First-principles data

compound; symmetry; theory; result
Ir3Te4Se2; C2/m, monoclinic; r2SCAN; heat of formation -0.30 eV/atom
Co24Ni5; I-43m, cubic; r2SCAN; "smallest cobalt–cobalt separation d_min 2.21 Å; NN Co–Ni separation 2.47 Å"
CaCl3F12; R3c; r2SCAN; cell volume per atom 17.2 Å³/atom
Sc2Rh3Au3; Pmmm, orthorhombic; r2SCAN; "G 72.8 GPa; modulus of elasticity 192 GPa; Poisson coefficient 0.32; mass per unit volume 12.8 g/cm^3; B 173 GPa; AU 0.43"
Ba2MgAl2Sb4; C2/m; r2SCAN+rVV10; "mean Ba Bader volume 29.3 Å^3; mean Mg Bader volume 7.6 Å^3; mean Al Bader volume 10.5 Å^3; mean Sb Bader volume 47.3 Å^3"
Na2CdIrF8; Cmmm, orthorhombic; r2SCAN; "Cd 4d electron count per atom (filled states) 9.9; normalized first moment of the occupied Cd 4d projected density of states about the VBM -6.61 eV; Ir 5d electron count per atom (filled states) 6.4; normalized first moment of the occupied Ir 5d projected density of states about the VBM -3.31 eV; F 2p electron count per atom (filled states) 5.6; normalized first moment of the occupied F 2p projected density of states about the VBM -4.06 eV"
KHPO3F; P21, monoclinic; r2SCAN shifted to the HSE06 gap; "refractive index at 589 nm for light polarized at 27° to a 1.46; refractive index at 589 nm for light polarized along b 1.47; refractive index at 589 nm at 27° to the c axis 1.49"
Mo4Al17; C2/c, monoclinic; r2SCAN; "Mo 4d electron count per atom (filled states) 5.8; occupied Mo 4d band center relative to the Fermi level -2.04 eV; Al 3p electron count per atom (filled states) 2.1; occupied Al 3p band center relative to the Fermi level -4.11 eV"
Pd4Pt3P2; P-1, triclinic; r2SCAN; "real part of the dielectric constant at a wavelength of 633 nm -2.6; imaginary part of the dielectric constant at a wavelength of 633 nm 19"
MgTi2O5; Cmc21; r2SCAN; energy separation ΔE to the next valence band 0.07 eV
Sr2CuO2Br2; I4/mmm; r2SCAN+U+rVV10; "absolute value of the nuclear quadrupole coupling constant of copper 53.4 MHz; frequency of the uppermost Cu NQR line 26.7 MHz; Vzz at the O nucleus 10.6 ×10²¹ V/m²; EFG asymmetry parameter η at the O site 0.30; absolute value of the nuclear quadrupole coupling constant of oxygen 6.58 MHz; frequency of the uppermost O NQR line 1.94 MHz"
Ag4Au2Sn3; C2/m, monoclinic; r2SCAN; DOS at EF with SOC 0.29 per eV per atom